DFT results

formula; symmetry; functional; result
IrNi₂Sc₈; No. 12; r2SCAN meta-GGA; "first-neighbor distance r(Sc–Ni) 2.48 Å; first-neighbor distance r(Sc–Ir) 2.73 Å"
Br₄PdRbTl; No. 47; r²SCAN+rVV10; "density-of-states mass of conduction electrons 1.2 mₑ; effective density of states in the conduction band at 300 K 3.2e+19 cm^-3; E_CB2 − E_CB1 3.31 eV; effective hole mass 2.2 mₑ; hole density-of-states effective mass 3.9 mₑ; effective density of states at the valence band edge at 300 K 2e+20 cm^-3"
MnSbZn; No. 11; r2SCAN meta-GGA; "Zn quadrupolar coupling constant C_Q (absolute value) 7.39 MHz; highest nuclear quadrupole resonance frequency of zinc 2.12 MHz; main component V_zz of the EFG tensor at Sb -9.51 ×10²¹ V/m²; EFG asymmetry (Sb) 0.83; Sb quadrupolar coupling constant C_Q (absolute value) 125 MHz; highest nuclear quadrupole resonance frequency of antimony 34.0 MHz"
Au₇MgSr₂; No. 115; r2SCAN meta-GGA; "main component V_zz of the EFG tensor at Sr 4.28 ×10²¹ V/m²; EFG asymmetry (Sr) 0.03; Sr quadrupolar coupling constant C_Q (absolute value) 31.6 MHz; highest nuclear quadrupole resonance frequency of strontium 5.26 MHz; main component V_zz of the EFG tensor at Mg 0.55 ×10²¹ V/m²; EFG asymmetry (Mg) 0.00"
Sc5As2Se; Pnma; r2SCAN meta-GGA; "main component V_zz of the EFG tensor at As -3.38 ×10²¹ V/m²; EFG asymmetry (As) 0.91; As quadrupolar coupling constant C_Q (absolute value) 25.5 MHz; highest nuclear quadrupole resonance frequency of arsenic 14.4 MHz; main component V_zz of the EFG tensor at Se 5.70 ×10²¹ V/m²; EFG asymmetry (Se) 0.01"
Ir₆MnNb; No. 187; r2SCAN meta-GGA; electronic density of states at the Fermi level N(E_F) 0.55 per eV per atom
BaIn₂Mg₃; No. 194; r2SCAN meta-GGA; "main component V_zz of the EFG tensor at Ba -2.35 ×10²¹ V/m²; EFG asymmetry (Ba) 0.00; Ba quadrupolar coupling constant C_Q (absolute value) 13.4 MHz; highest nuclear quadrupole resonance frequency of barium 6.70 MHz; main component V_zz of the EFG tensor at In 5.45 ×10²¹ V/m²; EFG asymmetry (In) 0.00"
HMg₂N; No. 141; r2SCAN meta-GGA; valence-band separation E_v1 − E_v2 0.08 eV
LaPdF6; P-1; r2SCAN meta-GGA; "mean La Bader volume 17.8 Å3; mean Pd Bader volume 12.7 Å3; mean F Bader volume 13.0 Å3"
GeSb₂Se₄; No. 160; r²SCAN+rVV10 shifted to the HSE06 gap; "theoretical onset–gap separation (E_onset − E_gap) 0.01 eV; absorption threshold for vertical transitions at α = 10 μm⁻¹ 0.87 eV; direct absorption coefficient at 589 nm 72 per μm; ideal solar cell efficiency for a 0.5 μm thick absorber with direct absorption only 5.9 %"
Co₅GaMn₆; No. 65; r2SCAN meta-GGA; "saturation magnetization 2.15 T; spin polarisation at the Fermi level 48 %"
GaHfNb; No. 129; r2SCAN meta-GGA; "mean Bader effective charge Q_B of Hf 1.33 e; mean Bader effective charge Q_B of Nb 0.25 e; mean Bader effective charge Q_B of Ga -1.58 e"
HoRh2B2C; I4/mmm; r2SCAN meta-GGA; "ħω_p (intraband, unscreened) 4.75 eV; lowest principal unscreened plasma frequency 4.41 eV; position of the lowest plasmon resonance 14.77 eV; solar absorptivity of the opaque material 45 %; fraction of daylight transmitted by a 10-nm-thick film 25 %; bandwidth of hyperbolic dispersion 0.00 eV"
Nb4ZnGaC2; P-6m2; r2SCAN meta-GGA; "niobium 4d density of states at the Fermi energy per eV per niobium atom 0.62; zinc 3d density of states at the Fermi energy per eV per zinc atom 0.019; gallium 4s density of states at the Fermi energy per eV per gallium atom 0.009; gallium 4p density of states at the Fermi energy per eV per gallium atom 0.19; carbon 2p density of states at the Fermi energy per eV per carbon atom 0.055"
AlFeNiZr; No. 216; r2SCAN meta-GGA; "ħω_p (intraband, unscreened) 3.31 eV; position of the lowest plasmon resonance 15.98 eV; solar absorptivity of the opaque material 47 %; fraction of daylight transmitted by a 10-nm-thick film 28 %; mean ε2 over 800–2500 nm (interband only, no Drude term) 31"
GaV; No. 11; r2SCAN meta-GGA; "plasma frequency ω_p 1.17 eV; RMS Fermi velocity 2.30 ×10⁵ m/s; ρλ 92.1 ×10⁻¹⁶ Ω m²; minimum plasma frequency 0.97 eV; maximum plasma energy ħω_p 1.40 eV; ρλ along the most favorable axis 66.8 ×10⁻¹⁶ Ω m²"
RhSc₄Te; No. 62; r2SCAN meta-GGA; volume per atom 22 Å³/atom
C10H18Cl2O2; P21; r²SCAN+rVV10; "hole effective mass along the b axis 4.6 mₑ; hole mass 2° off the a-axis 8.1 mₑ"
ordered Mg₀.₂Zn₀.₈Pt; No. 123; r2SCAN meta-GGA; bulk elastic modulus 184 GPa
C8H12O3; P-1; r²SCAN+rVV10; theoretical smallest direct band-gap energy E_g,dir 5.46 eV
La2Rh2Sb; Immm; r2SCAN meta-GGA; "n(Sb 5s) per atom summed over filled states 1.5; DOS-weighted average of E − E_F over occupied Sb 5s states -9.81 eV; n(Sb 5p) per atom summed over filled states 3.4; DOS-weighted average of E − E_F over occupied Sb 5p states -3.16 eV"
Br₈Mg₂MnNa; No. 10; r²SCAN+U+rVV10; net magnetic moment μ 0.0 Bohr magnetons per atom
B₂Ir₂Ni₃; No. 12; r2SCAN meta-GGA; "first-neighbor distance r(Ni–B) 2.00 Å; first-neighbor distance r(Ir–B) 2.16 Å"
BaCo₂O₇Sn₂; No. 12; r²SCAN+U shifted to the HSE06 gap; "long-wavelength limit of the optical refractive index n_∞ 2.03; high-frequency dielectric constant ε_∞ 4.13; refractive index at a wavelength of 589 nm 2.09; zero-frequency electronic birefringence Δn(0) 0.013; double refraction for 589 nm light 0.020; absorption threshold for vertical transitions at α = 1 μm⁻¹ 3.20 eV"